DFT results

short-circuited ZrB2(0001)/Hf0.5Zr0.5O2(001)/ZrB2(0001) capacitor with a polar Pca2_1 film and B-terminated electrodes, 8 cation planes thick, ordered alloy, AlB2-type ZrB2 strained to fit the film, abrupt single-domain model, polarization counted from cubic fluorite, at the interface that the polarization points toward; r2SCAN+rVV10 (remark: not checked against measurements; the film reconstructed here); areal number density of zirconium–zirconium contacts between film and electrode: 2.5 per nm²; minimum Zr–Zr contact distance across the film/electrode interface: 3.79 angstrom; avg. film-to-electrode Zr–Zr contact length: 3.96 angstrom